With DD-RSH-CAM, we obtain for Se on O's site in ferroelectric LiTaO3 in R3c a dNN(Se–O) at q = +4 of 1.76 Å, a displacement of Se from the lattice site in charge state +4 of 1.62 Å, a dNN(Se–O) at q = +2 of 1.82 Å, a displacement of Se from the lattice site in charge state +2 of 0.79 Å, a dNN(Se–Li) at q = 0 of 2.26 Å and a displacement of Se from the lattice site in charge state 0 of 0.50 Å.